- tetragonal LaMg2Zn4 (I4/mmm): r²SCAN real permittivity ε′ at 633 nm -19, imaginary permittivity ε″ at 633 nm 34
- Ta6CoAs2 (P-62m): r²SCAN ΔE_f -0.3 eV/atom
- Pd3PtAu2 (P4/mmm): r²SCAN (remark: metallic, and in good metals electrons carry most of the heat) K/G 3.74, speed of longitudinal sound waves 3.98 km s⁻¹, transverse sound velocity 1.77 km s⁻¹, average acoustic velocity 1.99 km s⁻¹, Debye temperature 237 K, κ_L,min 0.66 W/m-K
- monoclinic Ag5Sn (C2/m): r²SCAN ΔE_f 0.0 eV/atom
- monoclinic Mg5Ga4 (C2/m): r²SCAN volume per atom 20 A^3/atom
- orthorhombic PdPt5Sb2 (Pbam): r²SCAN 5p-projected electron count per Sb site in the occupied bands 3.1, band center ε_5p − E_F of occupied Sb states -5.49 eV
- orthorhombic Sc3MgPt2 (Pmc2_1): r²SCAN small-sphere absorption in water over the 400–700 nm range 21 μm²/μm³, small-sphere absorption in water over the 700–1350 nm range 6.3 μm²/μm³
- Sr3CaFe4O12 (P4/mmm): r²SCAN+U Sr 4d partial density of states at the Fermi level per eV per Sr atom 0.002, Ca 3d partial density of states at the Fermi level per eV per Ca atom 0.001, Fe 3d partial density of states at the Fermi level per eV per Fe atom 0.12, O 2p partial density of states at the Fermi level per eV per O atom 0.13
- monoclinic U2Mn2C3 (C2/m): r²SCAN hyperbolic window width 0.00 eV, mean interband ε″ (800–2500 nm) 50
- Sr2Ir3ZnSn4 (P-4m2): r²SCAN reflectivity at 450 nm 48 %, reflectivity at 550 nm 57 %, reflectivity at 633 nm 52 %, reflectivity at 650 nm 54 %
- La2Pt9In (Cmmm): r²SCAN d_NN(Pt–In) 2.72 angstrom, closest Pt–Pt contact distance 2.72 angstrom, d_NN(La–Pt) 3.09 angstrom
- tetragonal La5AlS4 (I4/m): r²SCAN+rVV10 worst-axis ρ_0λ 33.0 ×10⁻¹⁶ Ω m²
- tetragonal RaGdB12 (P4/mmm): r²SCAN volume per atom 11 A^3/atom
- Cr2S3 (P-1): r²SCAN largest spin magnetic moment in an atom-centered sphere 2.64 μB [experiment: Cr2S3 (β, R-3): ordered moment = 1.36 μB (for Cr, 4.2 K, Cr II site)]
- Ti10Sn6Si (P-31m): r²SCAN d_NN(Ti–Si) 2.50 angstrom, closest Ti–Ti contact distance 2.76 angstrom, d_NN(Ti–Sn) 2.79 angstrom
- Ba3SeO6 (R-3): r²SCAN d_NN(Se–O) 1.82 angstrom, d_NN(Ba–O) 2.52 angstrom
- Nb4AuC2Sb (P-6m2): r²SCAN CIELAB lightness 78, a* (CIELAB colour) 2, yellowness (b*) 2, C* value in CIELAB color space 3
- tetragonal TiNbMoZn (P4mm): r²SCAN 3d-projected electron count per Zn site in the occupied bands 9.9, band center ε_3d − E_F of occupied Zn states -7.16 eV
- orthorhombic TaTe3 (Cmcm): r²SCAN+rVV10 mean interband ε″ (800–2500 nm) 14
- monoclinic VO(H2PO2)2·H2O (C2/c): r²SCAN+U+rVV10 net magnetic moment μ 0.1 μB per atom
- orthorhombic VMn2B4 (Immm): r²SCAN ΔE_f -0.6 eV/atom
- rhombohedral Sc4Rh2PdSn (R-3m): r²SCAN unscreened Drude plasma energy 3.78 eV, smallest eigenvalue of the unscreened plasma frequency tensor 3.49 eV, ħω of the lowest plasmon 12.94 eV, negative of the ratio of the real to the imaginary part of the permittivity at 633 nm 0.15, solar absorptance of an opaque sample 43 %, luminous transmittance of a 10 nm thick film 50 %
- tetragonal TiV2Ga2 (P4/mbm): r²SCAN average on-site plus induced spin moment μ_s per V 1.06 μB
- Mn12O7F17 (P1): r²SCAN+U bulk elastic modulus 103 GPa